Computed values

| compound | space group | theory | Re ε_r at 633 nm wavelength | Im(ε) at 633 nm |
|---|---|---|---|---|
| ZrNbB4 | P6/mmm | r2SCAN meta-GGA | -8.2 | 16 |